DFT results

[EAM (force field)] Al5Ti (C2/m): volume = 16.6 Å3/atom